InGaZnO₄ in a low-density amorphous state at 5.24 g/cm³, O atom (bonded to 1 In, 1 Ga and 1 Zn at 1.84 to 2.18 Å), undefected host, quenched structure no. 2 | LAK on r2SCAN geometries (remark: such values missed their lab check; a learned potential made the glass) | ¹⁷O NMR quadrupolar coupling parameter C_Q: -4.18 MHz